| compound | space group | method | shortest distance between two atoms other than H [Å] |
|---|---|---|---|
| monoclinic Sn2SiGe3 | Cm, No. 8 | PBEsol | 2.410 |